Computed values

## Pb3Ge2Si [P3m1]
DFT-LDA results
formation energy from the elements: 0.27 eV atom⁻¹

## FeRuRhGe [F-43m]
HISS results
D(E) averaged from about 0.2 eV below to about 0.2 eV above EF: 0.186 states/eV per atom
spin polarization P close to the Fermi level: 96.78 %
highest spin magnetic moment among all atomic sites: 3.634 Bohr magnetons

## ZrGe₄SiN₈ [R3m]
DFT (PBEsol) results
bulk modulus K: 217 GPa

## LaPt₄Zn₂ [I4/mmm]
PET-OMat-S (machine-learned potential) results
G_Hill: 30.23 GPa
aggregate Young's modulus Y (VRH): 84.45 GPa
stiffness matrix element C11: 183.9 GPa
stiffness matrix element C12: 135.1 GPa
stiffness matrix element C13: 93.73 GPa
stiffness matrix element C33: 214.3 GPa

## MgZnLa4N4 [Cmmm]
WC results
D(E) averaged from about 0.4 eV below to about 0.4 eV above EF: 0.339 states/eV per atom

## half-Heusler ZrRuTe, [111] axis strained uniaxially by +1.6%
DFT-LDA results
atomic volume: 20.1 Å3/atom

## Cd₂Al₂SiGeN₆ [P1]
SevenNet-l3i5 (machine-learned potential) results
vt (polycrystal): 3.951 km/s
θD from the mean sound velocity: 572.2 K

## paramontroseite VO₂ [Pnma], ε_biax = +1.2% in the (010) plane
DFT (PBEsol) results
total magnetic moment per atom: 0.33 Bohr magnetons per atom